{"compound": "orthorhombic AlBAs2", "space_group": "#38", "method": "PBE+D3(BJ)", "near-Fermi-level density of states (DOS, window half-width ≈ 0.4 eV) [states/eV per atom]": 0.323}
{"compound": "Nb5B6", "space_group": "Cmmm", "method": "r²SCAN+rVV10+SOC", "near-Fermi-level density of states (DOS, window half-width ≈ 0.4 eV) [states/eV per atom]": 0.268}
{"compound": "rhombohedral Sb (antimony)", "space_group": "#166", "system": "initial symmetry P21/m", "method": "MS2", "remark": "doubtful", "near-Fermi-level density of states (DOS, window half-width ≈ 0.4 eV) [states/eV per atom]": 0.462}
{"compound": "orthorhombic TaWSe4", "space_group": "#59", "system": "-1% [001] uniaxial strain", "method": "LDA", "near-Fermi-level density of states (DOS, window half-width ≈ 0.4 eV) [states/eV per atom]": 0.456}
{"compound": "trigonal MoVS4", "space_group": "#164", "system": "-1% [1-100] uniaxial strain", "method": "LAK", "near-Fermi-level density of states (DOS, window half-width ≈ 0.4 eV) [states/eV per atom]": 0.130, "degree of spin polarisation around EF [%]": -34.67, "highest spin moment of any atom [μB]": 0.973}
{"compound": "cubic PbVO3", "space_group": "Pm-3m", "system": "spins alternating (001) planes", "method": "PBE", "near-Fermi-level density of states (DOS, window half-width ≈ 0.4 eV) [states/eV per atom]": 0.373, "highest spin moment of any atom [μB]": 0.372}
{"compound": "orthorhombic RuPtCu2Al8", "space_group": "#21", "method": "LDA", "near-Fermi-level density of states (DOS, window half-width ≈ 0.4 eV) [states/eV per atom]": 0.422}
{"compound": "tetragonal Mo5Ge3", "space_group": "#140", "method": "PBE", "near-Fermi-level density of states (DOS, window half-width ≈ 0.4 eV) [states/eV per atom]": 0.683}